Simulation summary

Sr3AsSb in Pm-3m, at p = 0.5 GPa by GGA-PBEsol => theoretical smallest direct gap 0.174 eV
LaNiLi in P-62m by GGA-PBE => density of states within about 0.2 eV of the Fermi level 0.627 states/eV per atom